First-principles data

formula, system, theory, remark, Δ_rE for separately adsorbed species [eV]
elementary step CH3CH2I(ad) → CH2CH2I(ad) + H(ad) on acac-modified Ru(0001) (ligand density 2.5 nm⁻²), "1.59 nm² cell, acac: acetylacetonate", r²SCAN+rVV10//rev-vdW-DF2, not checked against measurements; an adsorbed state may be short-lived, 1.04